DFT results

Task: estimate the r²SCAN+rVV10 result for SnPdZr (space group No. 186).
Answer: heat of formation -0.81 eV atom⁻¹

Q: What does DFT (r2SCAN) give for Ba$_4$SiGeTe$_8$ (space group No. 6)?
A: The heat of formation is -1.26 eV atom⁻¹.

Task: estimate the PET-OMat-S (machine-learned potential) result for W$_3$Nb$_2$Ta (space group No. 123).
Answer: heat of formation -0.04 eV atom⁻¹

Task: estimate the r²SCAN-L result for Ir$_2$NbAlCa (space group No. 119).
Answer: heat of formation -0.70 eV atom⁻¹